HSE06 on r²SCAN+rVV10 geometries run on halite-structured Zn0.67Mg0.33O with a cation-site Li occupancy of 8.33% and compensating oxygen vacancies making up 4.17% of the O sublattice, fully relaxed, single Zn28Mg16Li4O46 SQS (remark: the same calculation in r2SCAN+rVV10 missed its lab check) finished: energy above the wurtzite phase = 64.6 meV per formula unit
PBEsol run on layered hexagonal ZnO co-doped with 8.33 cat% Na and 8.33 cat% Y, held flat, fully relaxed, single Zn40Na4Y4O48 SQS (remark: not checked against measurements) finished: energy above the wurtzite phase = 73.5 meV per formula unit
r2SCAN run on rock-salt AlN co-doped with 12.5 at.% Li and 25 at.% Si (cation basis), fully relaxed, single Al30Si12Li6N48 SQS (remark: the same calculation in r2SCAN+rVV10 missed its lab check) finished: energy above the wurtzite phase = 384.2 meV per formula unit
r²SCAN+rVV10 run on BeO:Zn (4.17 cat%), layered hexagonal structure with the layers fixed flat, fully relaxed, single Be46Zn2O48 SQS (remark: not checked against measurements) finished: energy above the wurtzite phase = 286.1 meV per formula unit
r2SCAN run on layered hexagonal AlN co-doped with 8.33 cat% B and 8.33 cat% Gd, held flat, fully relaxed, single Al40B4Gd4N48 SQS (remark: not checked against measurements) finished: energy above the wurtzite phase = 290.7 meV per formula unit
HSE06 on r²SCAN+rVV10 geometries run on layered hexagonal AlN co-doped with 25 cat% Zn and 25 cat% Ge, held flat, fully relaxed, single Al24Zn12Ge12N48 SQS (remark: not checked against measurements) finished: energy above the wurtzite phase = 376.9 meV per formula unit
HSE06 on r²SCAN+rVV10 geometries run on layered hexagonal AlN co-doped with 8.33 cat% Mg and 8.33 cat% Ge, held flat, fully relaxed, single Al40Mg4Ge4N48 SQS (remark: not checked against measurements) finished: energy above the wurtzite phase = 223.9 meV per formula unit
PBEsol run on layered hexagonal ZnO co-doped with 4.17 cat% Na and 4.17 cat% Y, held flat, fully relaxed, single Zn44Na2Y2O48 SQS (remark: not checked against measurements) finished: energy above the wurtzite phase = 97.5 meV per formula unit
HSE06 on r²SCAN+rVV10 geometries run on zinc blende AlN with Y on 16.7% of the cation sites, stress-free, one quasi-random Al40Y8N48 cell (remark: not checked against measurements) finished: energy above the wurtzite phase = 47.7 meV per formula unit
LDA run on layered hexagonal AlN co-doped with 25 cat% Mg and 8.33 cat% W, held flat, fully relaxed, single Al32Mg12W4N48 SQS (remark: not checked against measurements; a structure has almost no gap, so the k-mesh may be too coarse) finished: energy above the wurtzite phase = 61.5 meV per formula unit
r2SCAN run on rock-salt AlN co-doped with 25 at.% Be and 25 at.% Ti (cation basis), fully relaxed, single Al24Be12Ti12N48 SQS (remark: the same calculation in r2SCAN+rVV10 missed its lab check) finished: energy above the wurtzite phase = 234.2 meV per formula unit
LDA run on zinc blende AlN co-doped with 25% Be and 25% Sn on the cation sites, fully relaxed, single Al24Be12Sn12N48 SQS (remark: not checked against measurements) finished: energy above the wurtzite phase = 25.3 meV per formula unit
LDA run on ZnO:Mn (8.33 cat%), layered hexagonal structure with the layers fixed flat, fully relaxed, single Zn44Mn4O48 SQS (remark: not checked against measurements; a structure has almost no gap, so the k-mesh may be too coarse) finished: energy above the wurtzite phase = 115.3 meV per formula unit
HSE06 on r²SCAN+rVV10 geometries run on zinc blende AlN with Be on 18.8% of the cation sites and compensating vacancies on 6.25% of the N sites, stress-free, one quasi-random Al39Be9N45 cell (remark: not checked against measurements) finished: energy above the wurtzite phase = 110.2 meV per formula unit
r²SCAN+rVV10 run on rock salt AlN with In on 8.33% of the cation sites and Gd on 8.33% of the cation sites, stress-free, one quasi-random Al40In4Gd4N48 cell (remark: this method missed its lab check) finished: energy above the wurtzite phase = 440.8 meV per formula unit
PBEsol run on layered hexagonal (held flat) Zn0.67Mg0.33O with La on 8.33% of the cation sites and compensating vacancies on 4.17% of the cation sites, stress-free, one quasi-random Zn26Mg16La4O48 cell (remark: not checked against measurements) finished: energy above the wurtzite phase = 73.7 meV per formula unit